Simulation summary

| crystal | space group | case | functional | result |
|---|---|---|---|---|
| Ca2FeAgO6 | R-3 | on the lattice of Sr2FeAgO6 | PBEsol+SOC | DOS within ~0.2 eV of EF 0.484 states/eV per atom; largest on-site spin moment 2.405 Bohr magnetons; maximum on-site orbital magnetic moment (absolute value) 0.013 Bohr magnetons |
| NbIrCo | P63/mmc | at 4 GPa | DFT (r2SCAN) | DOS within ~0.2 eV of EF 0.726 states/eV per atom |
| RhPt | R-3m | - | optB86b-vdW | DOS within ~0.2 eV of EF 1.625 states/eV per atom; mean Fermi speed 3.938 10⁵ m/s |
| CoNi2Ga | P4/mmm | -2% uniaxial strain along [001] | rVV10 | DOS within ~0.2 eV of EF 1.158 states/eV per atom; mean Fermi speed 1.903 10⁵ m/s; spin polarization near the Fermi level -76.32 %; largest on-site spin moment 1.319 Bohr magnetons; strain energy 1.711 meV atom⁻¹; axial stress under uniaxial loading (tensile positive) -2.218 GPa |
| TiNbZn | Imm2 | - | rMS-RPBEl | DOS within ~0.2 eV of EF 0.648 states/eV per atom; mean Fermi speed 3.567 10⁵ m/s |
| Ca2Au | Cmce | - | HISS | DOS within ~0.2 eV of EF 0.590 states/eV per atom |
| IrAl7 | Cmmm | - | DFT (PBEsol) | DOS within ~0.2 eV of EF 0.326 states/eV per atom |
| Ti2NiAu | P4mm | +2.4% biaxial strain in the (100) plane, other dimensions held | SCAN | DOS within ~0.2 eV of EF 0.770 states/eV per atom; mean Fermi speed 2.833 10⁵ m/s |
| Ir2Rh2Cu | Cm | at 10 GPa | DFT-LDA | DOS within ~0.2 eV of EF 0.906 states/eV per atom |
| ScPtNiGa | P-6m2 | - | r2SCAN+SOC | DOS within ~0.2 eV of EF 0.623 states/eV per atom |
| CaLa2Te3 | P-3m1 | - | vdW-DF-C09 | DOS within ~0.2 eV of EF 0.473 states/eV per atom |
| NbNi5 | Cmmm | - | DFT (PBEsol) | DOS within ~0.2 eV of EF 0.854 states/eV per atom; G_VRH 97.57 GPa; E_Hill 256.5 GPa; Poisson's ratio from the Hill-averaged bulk and shear moduli 0.314; longitudinal wave velocity of the polycrystalline aggregate 6.197 km/s; polycrystalline transverse sound velocity 3.225 km/s |